Simulation summary

Task: estimate the PBEsol ΔSCF on HSE06 geometries result for an Al atom (bonded to 4 O at 1.81 to 1.93 Å and 1 N at 1.84 Å; bonded to the added N; 3.4 Å into the amorphous Al2O3 from the interface) at an O vacancy with added N (charge 0; spin moment 1 μB; 5.2 Å into the amorphous Al2O3 from the interface) in a stack of a-Al$_{2}$O$_{3}$-coated a-InGa$_{3}$Zn$_{2}$O$_{8}$ (remark: atoms' shifts narrowly missed their lab check; one small model of the interface; includes a wider rearrangement of the stack; the frozen core made Al's shifts 12% off in test molecules).
Answer: initial-state part of the Al 2p shift (relative to the mean line inside the amorphous Al2O3 without the defect) -0.44 eV and final-state (screening) part of the Al 2p shift (relative to the mean line inside the amorphous Al2O3 without the defect) -0.18 eV